θ-Al2O3 in No. 12, W at the Al position (4-fold site), 1 of 12 replaced; HSE06 hybrid DFT (remark: doubtful: a label or description may not fit the structure that was computed); average distance from the dopant site to its 4 nearest neighbors: 2.047 Å
PtAgCu3 in I4mm, neutral H interstitial, 25-atom cell; HISS (remark: doubtful); density of states within about 0.4 eV of the Fermi energy: 0.250 states/eV per atom
Fe5Ir in Cmmm; v2-sregTM; calculated band-gap energy: 0.00 eV
PVS4 in No. 12; r2SCAN+D3(BJ); magnetic moment: 0.33 μ_B/atom
WN2 in P6422, (10-11) surface, 15.8 Å film; r2SCAN meta-GGA; IP: 5.36 eV
chalcopyrite ZnGeP2 in No. 122, Ni at the Zn position, 1 of 8 replaced; HSE06 hybrid DFT; calculated maximum gap around the Fermi energy: 1.131 eV; calculated HOMO-LUMO energy gap ΔEHL: 0.000 eV [experiment: undoped ZnGeP2 (chalcopyrite, I-42d): band gap 2.2 eV (298 K)]
Ba4Zn4N in I4/mmm; HSE06 hybrid DFT; density of states within about 0.4 eV of the Fermi energy: 0.623 states/eV per atom
Po3Bi2 in R-3m, sheet, 3 layers; r2SCAN+D3(BJ); mean distance to the closest neighbouring atom: 3.181 Å; thickness between the outermost atoms: 28.76 Å; average interlayer distance d: 10.51 Å
La4GaSn3 in No. 25, Zn at the Ga position, 1 of 4 replaced; r2SCAN meta-GGA; substitution energy: 0.79 eV
Ru4Co, (0001)-oriented film, ~11 Å slab cut parallel to {111} of the cubic parent structure, with Fe occupying the outermost Ru sites; PBEsol+SOC (remark: doubtful); magnetic moment: 1.06 μ_B/atom
Cu2ZnSiS4 in Pc, Ge substituting for Si, 1 in 4; DFT-LDA (remark: doubtful: it includes the strain energy of another functional's geometry); substitution energy: 0.92 eV
ordered MgIn0.8Al0.2 in No. 123, (110) slab, film thickness 4.5 Å; HSE06 hybrid DFT; calculated band-gap energy: 0.00 eV
Zr3Co2In3 in No. 157, neutral N interstitial, 24-atom cell, chemical potentials of the pure elements; MACE-MPA-0 (machine-learned potential); energy of formation: -1.87 eV
Ta3W2Mo in P2/m; optB88-vdW; density of states within about 0.2 eV of the Fermi energy: 0.713 states/eV per atom
La5FeAg2 in No. 55, (010) slab, film thickness 12.2 Å; r2SCAN meta-GGA; electron work function: 3.04 eV
ordered GaP0.2Sb0.8 in No. 82, Sn at the Ga position (next to 4 Sb), 1 of 20 replaced; HSE06 hybrid DFT (remark: doubtful: it includes the strain energy of another functional's geometry); substitution energy: 1.22 eV
2H-CuAlO2, Ti at the Al position, 1 of 18 replaced; r2SCAN meta-GGA; lattice parameter a: 2.859 Å; lattice constant c: 11.30 Å; average distance from the dopant site to its 6 nearest neighbors: 2.017 Å; volumetric strain based on volume per atom: 1.068 %
Hf5Fe4Zn in P4/mmm; SG4 (remark: doubtful); density of states within about 0.2 eV of the Fermi energy: 0.457 states/eV per atom
Ti5CuSb2 in No. 15, neutral Sb-on-Cu antisite, 32-atom cell, chemical potentials of the pure elements; r2SCAN meta-GGA; energy of formation: -1.57 eV
ZnPSeS2, free-standing 2D crystal; r2SCAN meta-GGA; lattice parameter a: 6.134 Å; unit cell dimension b: 10.46 Å; thickness between the outermost atoms: 3.443 Å
Au6Cu in No. 123, neutral Au-site vacancy (12-fold site), periodic cell with 28 atoms; r2SCAN+D3(BJ); density of states within about 0.4 eV of the Fermi energy: 0.249 states/eV per atom
BaCuN in No. 131, Ag at the Cu position, 1 of 8 replaced; HSE06 hybrid DFT; calculated maximum gap around the Fermi energy: 0.276 eV; calculated HOMO-LUMO energy gap ΔEHL: 0.276 eV
Cu2Sb-type MnAlGe in P4/nmm, Pb substituting for Ge, 1 in 8; r2SCAN+rVV10; density of states within about 0.4 eV of the Fermi energy: 0.371 states/eV per atom; DOS spin polarization near EF: 23.66 %; net spin magnetic moment per cell: 19.3 μB; max. atomic spin moment ms: 2.808 μB
ScNiAl2, (001) film, about 13 Å thick, with Sn for the outermost Al; GGA-PBEsol; mean distance to the closest neighbouring atom: 2.500 Å; thickness between the outermost atoms: 12.89 Å; nearest-neighbour separation between a substitutional atom and the host film: 2.596 Å